First-principles data

r²SCAN molecular dynamics gives the recoil ejection of SiI from the surface of Si(111):H (1 H per top Si) after H → I exchange at 0.9 sites/nm² (30.81 eV center-of-mass recoil of SiI along the outward normal, with its Si atom 2.49 Å below the highest atom and 3 Si-Si bonds to the substrate, cell area 1.15 nm², T = 0 K, one trajectory) a force pulling the SiI back (at 8.57 fs) of 3.29 eV/Å, a force pulling the SiI back (at 17.36 fs) of 4.75 eV/Å, a force pulling the SiI back (at 26.26 fs) of 3.57 eV/Å, a force pulling the SiI back (at 35.29 fs) of 2.42 eV/Å, a force pulling the SiI back (at 44.46 fs) of 1.97 eV/Å and a force pulling the SiI back (at 53.79 fs) of 1.91 eV/Å.